Calculated properties

SnCuAg2 [P3m1, no. 156] | PET-OMat-S (machine-learned potential) | stiffness matrix element C44: 10.61 GPa | Poisson's ratio (Hill): 0.439 | polycrystalline longitudinal elastic wave velocity v_l: 3.139 km s⁻¹ | polycrystalline transverse sound velocity: 1.037 km s⁻¹ | Debye temperature Θ_D from the average sound velocity: 132.6 K
ZnMgO2 [P3m1, no. 156] | RPBE+D3 | calculated VBM–CBM gap: 1.86 eV; vs experiment: Mg0.5Zn0.5O (alloy): band gap = 4.5 eV (film, metastable solid solution)
Bi2Mg2Ba [P-3m1, no. 164], uniaxial [0001] strain of +2.4%, laterally clamped | PBE | calculated lowest direct bandgap: 0.614 eV
GaAlAg2S4 [I-4, no. 82] | PBE0@PBE | calculated lowest direct bandgap: 3.266 eV